tetragonal magnesium aluminum silicide (MgAl2Si2) [I-42d]
functional: DD-r2SCANH
Eg^dir − Eg (DD-r2SCANH): 0.21 eV

Sr2HfSnO6 [R-3]
functional: DD-r2SCANH with spin-orbit coupling
Eg^dir − Eg (DD-r2SCANH): 0.09 eV